First-principles data

Hf4MoPd (space group P4/mmm) was studied in r2SCAN, where its ε_2^inter(0.5 eV) equals 68, its ε_2^inter(0.75 eV) equals 56, its ε_2^inter(1 eV) equals 39, its ε_2^inter(1.25 eV) equals 31, its ε_2^inter(1.5 eV) equals 22 and its ε_2^inter(2 eV) equals 17. Within r2SCAN+rVV10, Ba3Au4P2 (space group No. 12) is found to have an ε_2^inter(3 eV) of 7.7 and an ε_2^inter(5 eV) of 7.6. CuHg2GaSe4 (space group I-42m) was studied in r2SCAN+rVV10, where its ε_2^inter(3 eV) equals 5.4 and its ε_2^inter(5 eV) equals 7.5. Within r2SCAN, Nb10Ge6B (space group P-31m) is found to have an ε_2^inter(3 eV) of 16 and an ε_2^inter(5 eV) of 14. V4PtGa (space group No. 36) was studied in r2SCAN, where its ε_2^inter(3 eV) equals 24 and its ε_2^inter(5 eV) equals 9.8. LaCu2Ag (space group No. 166) was studied in r2SCAN, where its ε_2^inter(0.5 eV) equals 42, its ε_2^inter(0.75 eV) equals 46, its ε_2^inter(1 eV) equals 40, its ε_2^inter(1.25 eV) equals 25, its ε_2^inter(1.5 eV) equals 17 and its ε_2^inter(2 eV) equals 11. Within r2SCAN, YPdAg (space group No. 63) is found to have an ε_2^inter(3 eV) of 9.3 and an ε_2^inter(5 eV) of 6.4. Within r2SCAN, LuOs2 (space group No. 194) is found to have an ε_2^inter(3 eV) of 20 and an ε_2^inter(5 eV) of 11. double perovskite Sr2MgReO6 was studied in r2SCAN, where its ε_2^inter(0.5 eV) equals 2.2, its ε_2^inter(0.75 eV) equals 0.35, its ε_2^inter(1 eV) equals 0.05, its ε_2^inter(1.25 eV) equals 0.00, its ε_2^inter(1.5 eV) equals 0.00 and its ε_2^inter(2 eV) equals 0.00. SrAu4Ga4 (space group No. 137) was studied in r2SCAN, where its ε_2^inter(3 eV) equals 10 and its ε_2^inter(5 eV) equals 4.3. Within r2SCAN, In2TiTa2S6 (space group No. 12) is found to have an ε_2^inter(0.5 eV) of 33, an ε_2^inter(0.75 eV) of 17, an ε_2^inter(1 eV) of 9.3, an ε_2^inter(1.25 eV) of 8.6, an ε_2^inter(1.5 eV) of 8.3 and an ε_2^inter(2 eV) of 8.1. Within r2SCAN, ScGa5 (space group Cmmm) is found to have an ε_2^inter(0.5 eV) of 121, an ε_2^inter(0.75 eV) of 94, an ε_2^inter(1 eV) of 78, an ε_2^inter(1.25 eV) of 61, an ε_2^inter(1.5 eV) of 52 and an ε_2^inter(2 eV) of 37. Hg3Tl6SeS2 (space group No. 12) was studied in r2SCAN+rVV10, where its ε_2^inter(3 eV) equals 25 and its ε_2^inter(5 eV) equals 3.9. Within r2SCAN, Sc3Au2In3 (space group No. 189) is found to have an ε_2^inter(3 eV) of 14 and an ε_2^inter(5 eV) of 7.2. La3TeS2 (space group No. 164) was studied in r2SCAN+rVV10, where its ε_2^inter(3 eV) equals 3.4 and its ε_2^inter(5 eV) equals 6.7. Within r2SCAN, Ga6Sn (space group No. 125) is found to have an ε_2^inter(3 eV) of 8.5 and an ε_2^inter(5 eV) of 1.9. Within r2SCAN, La5Pt3Cu2Al15 (space group No. 107) is found to have an ε_2^inter(3 eV) of 14 and an ε_2^inter(5 eV) of 9.2. Sr3La3YTe8 (space group No. 166) was studied in r2SCAN+rVV10, where its ε_2^inter(3 eV) equals 7.1 and its ε_2^inter(5 eV) equals 7.7. Within r2SCAN, Ti5Ru4Cu (space group No. 123) is found to have an ε_2^inter(0.5 eV) of 52, an ε_2^inter(0.75 eV) of 23, an ε_2^inter(1 eV) of 20, an ε_2^inter(1.25 eV) of 22, an ε_2^inter(1.5 eV) of 22 and an ε_2^inter(2 eV) of 32. Ca2Cu4ZnGa3 (space group No. 115) was studied in r2SCAN, where its ε_2^inter(0.5 eV) equals 60, its ε_2^inter(0.75 eV) equals 50, its ε_2^inter(1 eV) equals 31, its ε_2^inter(1.25 eV) equals 26, its ε_2^inter(1.5 eV) equals 20 and its ε_2^inter(2 eV) equals 12. Within r2SCAN, RuIr5B4 (space group No. 12) is found to have an ε_2^inter(0.5 eV) of 50, an ε_2^inter(0.75 eV) of 26, an ε_2^inter(1 eV) of 17, an ε_2^inter(1.25 eV) of 15, an ε_2^inter(1.5 eV) of 17 and an ε_2^inter(2 eV) of 14. Within r2SCAN, inverse Heusler Fe2RuGe is found to have an ε_2^inter(0.5 eV) of 28, an ε_2^inter(0.75 eV) of 20, an ε_2^inter(1 eV) of 21, an ε_2^inter(1.25 eV) of 22, an ε_2^inter(1.5 eV) of 16 and an ε_2^inter(2 eV) of 34. Sr2Rh4CuSn3 (space group No. 115) was studied in r2SCAN, where its ε_2^inter(0.5 eV) equals 70, its ε_2^inter(0.75 eV) equals 49, its ε_2^inter(1 eV) equals 34, its ε_2^inter(1.25 eV) equals 27, its ε_2^inter(1.5 eV) equals 20 and its ε_2^inter(2 eV) equals 16. Within r2SCAN, BaRhZnIn2 (space group No. 123) is found to have an ε_2^inter(0.5 eV) of 4.7, an ε_2^inter(0.75 eV) of 6.0, an ε_2^inter(1 eV) of 11, an ε_2^inter(1.25 eV) of 16, an ε_2^inter(1.5 eV) of 19 and an ε_2^inter(2 eV) of 17. Within r2SCAN, Sc2IrGa3 (space group P63/mmc) is found to have an ε_2^inter(3 eV) of 15 and an ε_2^inter(5 eV) of 12. Within r2SCAN, Ta2VRu (space group No. 123) is found to have an ε_2^inter(3 eV) of 20 and an ε_2^inter(5 eV) of 15. ScNi6Si6 (space group No. 191) was studied in r2SCAN, where its ε_2^inter(0.5 eV) equals 78, its ε_2^inter(0.75 eV) equals 50, its ε_2^inter(1 eV) equals 19, its ε_2^inter(1.25 eV) equals 18, its ε_2^inter(1.5 eV) equals 18 and its ε_2^inter(2 eV) equals 21. Rh2Sn3 (space group P63/mmc) was studied in r2SCAN, where its ε_2^inter(0.5 eV) equals 36, its ε_2^inter(0.75 eV) equals 35, its ε_2^inter(1 eV) equals 37, its ε_2^inter(1.25 eV) equals 19, its ε_2^inter(1.5 eV) equals 14 and its ε_2^inter(2 eV) equals 14. Within r2SCAN+rVV10, Sr2SnSb4 (space group No. 115) is found to have an ε_2^inter(0.5 eV) of 11, an ε_2^inter(0.75 eV) of 10, an ε_2^inter(1 eV) of 9.8, an ε_2^inter(1.25 eV) of 7.0, an ε_2^inter(1.5 eV) of 8.4 and an ε_2^inter(2 eV) of 8.5. Within r2SCAN, Ti3IrGa2 (space group No. 123) is found to have an ε_2^inter(3 eV) of 15 and an ε_2^inter(5 eV) of 10. Ca2CoRu3Si4 (space group P-4m2) was studied in r2SCAN, where its ε_2^inter(0.5 eV) equals 40, its ε_2^inter(0.75 eV) equals 33, its ε_2^inter(1 eV) equals 35, its ε_2^inter(1.25 eV) equals 20, its ε_2^inter(1.5 eV) equals 17 and its ε_2^inter(2 eV) equals 15. RhPt3Al (space group No. 63) was studied in r2SCAN, where its ε_2^inter(3 eV) equals 16 and its ε_2^inter(5 eV) equals 5.2.